formula  case  functional  remark  (+1/0) charge transition level above the VBM of monolayer WSe2 [eV]
terminal O atom attached to only one Hf near the a-HfO2/monolayer WSe2 heterointerface  1.3 Å into the amorphous HfO2 from interface 1  r²SCAN+rVV10  one site in one model; a metastable level in HSE06; the same calculation in HSE06 missed its lab check  0.12